DFT results

Crystal  Space group  Case  Method  Result
AlB2-type TiB2  -  +1.2% axial strain in the [1-100] direction  revPBE  density of electronic states g(E) within roughly 0.2 eV on either side of the Fermi level 0.124 states/eV per atom
PtS  P42/mmc  -1% biaxial strain in the (001) plane  PBEsol on HSE06 bands with spin–orbit coupling  one-third of the trace of the electron mobility tensor at 300 K 380.2 cm² V⁻¹ s⁻¹; average electron mobility μ_e parallel to the strain plane at 300 K 251.9 cm² V⁻¹ s⁻¹; electron drift mobility at 300 K, perpendicular to the strain plane 637.0 cm² V⁻¹ s⁻¹